Compound	Space group	Functional	Result
Sc3AlC3	Pnma	r2SCAN	minimum Al–C interatomic distance 2.01 Å; minimum Sc–C interatomic distance 2.28 Å
Y2FePt9	P4/mmm	r2SCAN	minimum Fe–Pt interatomic distance 2.72 Å; Pt–Pt nearest-neighbor distance 2.72 Å; minimum Y–Pt interatomic distance 2.86 Å
Y-Pd-Pt compound Y2PdPt	P21/m, no. 11	r2SCAN	minimum Pd–Pt interatomic distance 2.89 Å; minimum Y–Pd interatomic distance 2.90 Å; minimum Y–Pt interatomic distance 2.91 Å
strontium zinc iridium oxide (Sr4ZnIr3O12)	P-1, no. 2	r2SCAN	minimum Ir–O interatomic distance 1.92 Å; minimum Zn–O interatomic distance 2.05 Å; minimum Sr–O interatomic distance 2.45 Å
rubidium silver bromide (RbAg3Br6)	P1, no. 1	r2SCAN+rVV10	minimum Ag–Br interatomic distance 2.56 Å; minimum Rb–Br interatomic distance 3.30 Å
Y-Pt-Sn compound YPt2Sn	Cmcm, no. 63	r2SCAN	minimum Pt–Sn interatomic distance 2.75 Å; minimum Y–Pt interatomic distance 3.00 Å
palladium gallium telluride (Pd7GaTe2)	I4/mmm, no. 139	r2SCAN	minimum Pd–Te interatomic distance 2.69 Å; minimum Pd–Ga interatomic distance 2.72 Å; Pd–Pd nearest-neighbor distance 2.72 Å
Y4Sc3	C2/m	r2SCAN	minimum Y–Sc interatomic distance 3.36 Å; Sc–Sc nearest-neighbor distance 3.38 Å
Mg-Pt-In compound MgPtIn	F-43m, no. 216	r2SCAN	minimum Mg–Pt interatomic distance 2.74 Å; minimum Pt–In interatomic distance 2.74 Å
CsPPbSe4	Pnma, no. 62	r2SCAN+rVV10	minimum P–Se interatomic distance 2.20 Å; minimum Pb–Se interatomic distance 3.01 Å; minimum Cs–Se interatomic distance 3.53 Å
lanthanum telluride (La4Te7)	P-42m, no. 111	r2SCAN+rVV10	Te–Te nearest-neighbor distance 3.17 Å; minimum La–Te interatomic distance 3.28 Å
In2GaCl3	P-1	r2SCAN+rVV10	minimum Ga–Cl interatomic distance 2.55 Å; minimum In–Cl interatomic distance 2.81 Å